Calculated properties

DFT (PBE) gives v_O (q = 0) (next to 1 Ge and 2 Ti) in GeTiO4 in #65 (24-site supercell, all Δμ = 0 relative to the elemental phases) (remark: doubtful: it includes the strain energy of another functional's geometry) a defect formation enthalpy ΔH_f of 4.08 eV.
PBE+D3(BJ) gives v_Pt (q = 0) (next to 3 S and 3 Te) in Pt2SSe2Te in #156 (24-site supercell, all Δμ = 0 relative to the elemental phases) (remark: doubtful: it relaxed to a cell whose proportions differ from the given one's by over 8%) a defect formation enthalpy ΔH_f of 2.32 eV.
DFT (PBE) predicts that Cu_i (q = 0) in CdO in #225 (Cd-rich environment, 32 atoms per supercell) (remark: doubtful) has a defect formation enthalpy ΔH_f of 2.41 eV.
PBE+D3 gives a neutral Sn vacancy (next to 3 S and 3 Te) in Sn2S3Te in P3m1 (24-atom cell, from the pure elements) (remark: doubtful: it includes the strain energy of another functional's geometry) a defect formation enthalpy ΔH_f of 1.14 eV.
WC gives a neutral O vacancy (site 1 of 2) in HfZrTi2O8 in I-4 (24-atom cell, from the pure elements) (remark: doubtful: it includes the strain energy of another functional's geometry) a defect formation enthalpy ΔH_f of 5.89 eV.
DFT (PBE) predicts that Li_i (q = 0) in modified spinel Mg2SiO4 (28-site supercell, all Δμ = 0 relative to the elemental phases) (remark: doubtful: it includes the strain energy of another functional's geometry) has a defect formation enthalpy ΔH_f of 2.78 eV.
PET-OMat-S (machine-learned potential) predicts that Hg_Zn (q = 0) (site 3 of 3) in MgHgZn3S5 in #8 (30-site supercell, all Δμ = 0 relative to the elemental phases) has a defect formation enthalpy ΔH_f of 1.39 eV.
revTPSS gives Cu_i (q = 0) in GeSiC2 in #160 (28-site supercell, all Δμ = 0 relative to the elemental phases) (remark: doubtful: it includes the strain energy of another functional's geometry) a defect formation enthalpy ΔH_f of 3.99 eV.
DFT (PBE) gives v_O (q = 0) (site 1 of 2) in PdCu2O4 in #15 (28-site supercell, all Δμ = 0 relative to the elemental phases) (remark: doubtful: it includes the strain energy of another functional's geometry) a defect formation enthalpy ΔH_f of 1.32 eV.
PET-OMAD-S (machine-learned potential) gives v_N (q = 0) (next to 6 Sc) in Sc5InN6 in #12 (36-site supercell, all Δμ = 0 relative to the elemental phases) a defect formation enthalpy ΔH_f of 4.08 eV.
DFT (PBEsol) predicts that a neutral Ge vacancy (next to 3 Ge and 1 Sn) in SnGe3 in P63mc (32-atom cell, Ge-rich) has a defect formation enthalpy ΔH_f of 1.66 eV.
PET-OMat-S (machine-learned potential) predicts that v_Sb (q = 0) (site 3 of 3) in Bi3Sb3Se4S2 in #156 (36-site supercell, all Δμ = 0 relative to the elemental phases) (remark: doubtful: it includes the strain energy of another functional's geometry) has a defect formation enthalpy ΔH_f of 0.50 eV.
SevenNet-l3i5 (machine-learned potential) gives H_i (q = 0) in MgO (O-rich environment, 32 atoms per supercell) a defect formation enthalpy ΔH_f of 3.36 eV.
MACE-MPA-0 (machine-learned potential) gives v_Se (q = 0) in PdSeS in #14 (24-site supercell, all Δμ = 0 relative to the elemental phases) (remark: doubtful: it relaxed to a cell whose proportions differ from the given one's by over 8%) a defect formation enthalpy ΔH_f of 1.75 eV.
rev-vdW-DF2 predicts that a neutral W interstitial in W3VS8 in Pmm2 (24-atom cell, from the pure elements) (remark: doubtful: it includes the strain energy of another functional's geometry) has a defect formation enthalpy ΔH_f of 1.91 eV.
DFT (PBEsol) predicts that v_F (q = 0) (site 1 of 3) in RbKMg2F6 in #123 (30-site supercell, all Δμ = 0 relative to the elemental phases) has a defect formation enthalpy ΔH_f of 6.72 eV.
r2SCAN meta-GGA predicts that Ge_i (q = 0) in SnGeSi10 in #8 (36-site supercell, all Δμ = 0 relative to the elemental phases) (remark: doubtful: it includes the strain energy of another functional's geometry) has a defect formation enthalpy ΔH_f of 3.98 eV.
DFT (PBEsol) predicts that a neutral Ge vacancy (next to 2 Ge, 3 Si, 2 Ta and 3 W) in Ta2W2Ge3Si5 in Pm (24-atom cell, from the pure elements) has a defect formation enthalpy ΔH_f of 2.55 eV.
DFT (PBEsol) gives v_Si (q = 0) (site 3 of 3) in GeSi3C3Sn in #156 (32-site supercell, all Δμ = 0 relative to the elemental phases) a defect formation enthalpy ΔH_f of 4.01 eV.
DFT (PBE) predicts that H_i (q = 0) in SiO2 in #1 (Si-rich environment, 24 atoms per supercell) has a defect formation enthalpy ΔH_f of 2.25 eV.
PBE+D3(BJ) predicts that v_Se (q = 0) (next to 3 W) in MoWSe4 in #187 (24-site supercell, all Δμ = 0 relative to the elemental phases) has a defect formation enthalpy ΔH_f of 3.21 eV.
DFT (PBEsol) gives v_O (q = 0) (6-fold site) in SrTiO3 in #194 (30-site supercell, all Δμ = 0 relative to the elemental phases) a defect formation enthalpy ΔH_f of 4.91 eV.
DFT (PBEsol) predicts that Nb_Ti (q = 0) in TiNbB4 in #164 (54-site supercell, all Δμ = 0 relative to the elemental phases) has a defect formation enthalpy ΔH_f of 1.10 eV.
SevenNet-l3i5+D3(BJ) (machine-learned potential) predicts that a neutral S-on-Sn antisite in HfSnS4 in P-3m1 (24-atom cell, from the pure elements) has a defect formation enthalpy ΔH_f of 3.49 eV.
MACE-MPA-0 (machine-learned potential) predicts that a neutral O vacancy (next to 1 Hf and 2 Zr) in Zr2HfTiO8 in Immm (36-atom cell, from the pure elements) has a defect formation enthalpy ΔH_f of 5.14 eV.
r2SCAN+D3(BJ) predicts that a neutral O vacancy (3-fold site) in NaTiO2 in R3m (28-atom cell, from the pure elements) (remark: doubtful: it includes the strain energy of another functional's geometry) has a defect formation enthalpy ΔH_f of 6.33 eV.
DFT (PBE) gives Te_Se (q = 0) (6-fold site) in a sheet of Sc4Se3Te3 (20-site supercell, all Δμ = 0 relative to the elemental phases) a defect formation enthalpy ΔH_f of 0.82 eV.
SCAN gives Ru_Ir (q = 0) in RuIrO4 in #113 (24-site supercell, all Δμ = 0 relative to the elemental phases) (remark: doubtful: it includes the strain energy of another functional's geometry) a defect formation enthalpy ΔH_f of -0.86 eV.
SevenNet-l3i5+D3(BJ) (machine-learned potential) gives a neutral Ga vacancy in In2GaAlN4 in P3m1 (32-atom cell, from the pure elements) a defect formation enthalpy ΔH_f of 7.65 eV.
DFT (PBEsol) gives v_O (q = 0) (next to 1 Ga and 3 In) in InGaZnO4 in #160 (28-site supercell, all Δμ = 0 relative to the elemental phases) a defect formation enthalpy ΔH_f of 4.40 eV.
r2SCAN+rVV10 predicts that v_Pb (q = 0) (site 1 of 2) in Pb2ZrTiO6 in #8 (30-site supercell, all Δμ = 0 relative to the elemental phases) (remark: doubtful: it includes the strain energy of another functional's geometry) has a defect formation enthalpy ΔH_f of 5.29 eV.
SevenNet-0 (machine-learned potential) gives Cu_Al (q = 0) in Ru2CoCuAl8 in #123 (24-site supercell, all Δμ = 0 relative to the elemental phases) a defect formation enthalpy ΔH_f of 0.73 eV.